Computed values

Q: What does r²SCAN give for tetragonal CdZnS2(100) surface in P-4m2, no. 115 (17.7 Å thick film)?
A: The electron affinity is 4.12 eV.

Q: What does rSCAN give for orthorhombic CsRbMgMnF6 in Pmmm, no. 47?
A: The net magnetization is 0.50 μB per atom.

Q: What does PBEsol give for rhombohedral LiSnS2 in R-3m, no. 166?
A: The N(E) within ~0.2 eV of E_F is 0.334 states/eV per atom and the average Fermi velocity is 5.305 10⁵ m/s.

Q: What does PET-OMAD-S (machine-learned potential) give for tetragonal YGa5Al in P4/mmm, no. 123?
A: The stiffness matrix element C44 is 21.12 GPa and the ν_VRH is 0.360.

Q: What does optB86b-vdW give for Ni replacing Fe in orthorhombic FeAl6 in Cmcm, no. 63 (1 of 4 replaced)?
A: The N(E) within ~0.4 eV of E_F is 0.392 states/eV per atom.

Task: estimate the GAM result for monoclinic Y2Zr2N3(001) surface in C2/m, no. 12 (16.6 Å thick film).
Answer: calculated energy gap 0.00 eV

Q: What does PET-OMat-S (machine-learned potential) give for tetragonal NaLiMnBr4 in I-4, no. 82?
A: The incompressibility is 8 GPa.

Q: What does HSE06 give for rhombohedral Cd8SeTe7 in R3m, no. 160?
A: The calculated maximum gap around the Fermi energy is 1.298 eV and the calculated ε(lowest unoccupied) − ε(highest occupied) is 1.298 eV.

Task: estimate the SevenNet-0 (machine-learned potential) result for monoclinic CuHg2GaTeS3 in Cm, no. 8.
Answer: V/N 25.1 Å³ per atom

Task: estimate the HSE06 result for the neutral Cl self-interstitial in orthorhombic SnClBr in Pnma, no. 62 (24-atom supercell, elemental reference states) (remark: doubtful: it includes the strain energy of another functional's geometry).
Answer: ΔE_f 0.94 eV

Task: estimate the HSE06 result for a neutral Se-on-Cl antisite in a sheet of AsSeCl (36-atom supercell) (remark: doubtful).
Answer: vacuum work function 6.18 eV

Q: What does HISS give for monoclinic InGa2Al2Sb5(010) surface in Cm, no. 8 (6.6 Å thick film)?
A: The calculated energy gap is 0.73 eV.